[DFT (r2SCAN)] Ge with a Sc0.7Si0.3O1.41N0.16 overlayer (remark: a learned potential made the glass; this method failed its lab check): insulator density = 3.335 g/cm^3, insulator ε_∞ = 3.757
[r²SCAN with HSE06 band edges] orthorhombic calcium titanium oxide (space group Pnma), Cl incorporated on the O sublattice, Wyckoff position 4c at (0.48, 0.25, 0.58), growth conditions giving the defect its lowest formation energy (remark: further charges may be stable; By its imaginary polar vibration the perfect crystal would distort at 0 K, and these numbers are for the undistorted form): formation energy for E_F in the middle of the band gap = 0.40 eV
[DFT (r2SCAN)] Y5Mg4Au (space group P4/mmm), 197Au Mössbauer spectrum: quadrupolar splitting for Au = -1.40 mm/s, V_zz(Au) = -13.2 ×10²¹ V/m², asymmetry parameter of the electric field gradient at Au = 0.00
[r²SCAN+rVV10 shifted to the HSE06 gap] Cs2CoNbS4 (space group P-1): direct-transition absorption onset at α = 10 × 10⁴ cm⁻¹ = 3.93 eV
[DFT (r2SCAN)] Al2FeMn (space group Cmmm): energy above hull (E_hull) = 4 meV atom⁻¹
[hybrid DFT (HSE06)] Cu2HgSSe3Si (space group Cm), F incorporated on the Se sublattice, on the 2a site, fractional coordinates 0.64, 0, 0.21 (remark: further charges may be stable): (+1/-1) charge transition level above the VBM = 0.98 eV, (+1/-1) charge transition level below the CBM = 0.10 eV
[r²SCAN with spin–orbit coupling] zirconium silicon telluride (ZrSiTe) (space group P4/nmm) (remark: The undoped crystal's own electrons and holes change the coefficient by 10 μV/K or more up to 10²¹ per cm³ at 300 K, up to 10²¹ at 600 K and up to 10²¹ at 900 K, and the second set's often at heavier doping and lower temperature too. Those values, of which some even have their sign reversed, hang on the overlap, and on giving electrons and holes the same relaxation time. r2SCAN can close a real gap. HSE06 gives these bands no gap): Seebeck coefficient at zero doping and T = 300 K = -4 μV/K, Seebeck coefficient at zero doping and T = 600 K = -8 μV/K
[DFT (r2SCAN)] Fe3PtRh2 (space group P4/mmm): V_zz(Pt) = 5.72 ×10²¹ V/m², asymmetry parameter of the electric field gradient at Pt = 0.00